{"formula": "KGd(CO3)F2", "sg": "Fddd", "xc": "r2SCAN", "electrons per atom (filled shells, C 2p)": 1.4, "band centre from the valence band top (filled shells, C 2p) [eV]": -5.90, "electrons per atom (filled shells, O 2p)": 4.8, "band centre from the valence band top (filled shells, O 2p) [eV]": -2.99, "electrons per atom (filled shells, F 2p)": 5.6, "band centre from the valence band top (filled shells, F 2p) [eV]": -3.25}
{"formula": "YCo2Al", "sg": "Pmma", "xc": "r2SCAN", "electrons per atom (filled shells, Y 4d)": 2.3, "band centre from the Fermi level (filled shells, Y 4d) [eV]": -2.42, "electrons per atom (filled shells, Co 3d)": 7.7, "band centre from the Fermi level (filled shells, Co 3d) [eV]": -2.82, "electrons per atom (filled shells, Al 3p)": 2.4, "band centre from the Fermi level (filled shells, Al 3p) [eV]": -2.72}
{"formula": "DyRhIn5", "sg": "P4/mmm", "xc": "r2SCAN", "electrons per atom (filled shells, In 5p)": 2.0, "band centre from the Fermi level (filled shells, In 5p) [eV]": -3.41}
{"formula": "Pb2HgF6", "sg": "Immm", "xc": "r2SCAN", "electrons per atom (filled shells, Pb 6s)": 1.9, "band centre from the valence band top (filled shells, Pb 6s) [eV]": -4.27, "electrons per atom (filled shells, Pb 6p)": 0.7, "band centre from the valence band top (filled shells, Pb 6p) [eV]": -3.22, "electrons per atom (filled shells, Hg 5d)": 9.9, "band centre from the valence band top (filled shells, Hg 5d) [eV]": -4.13}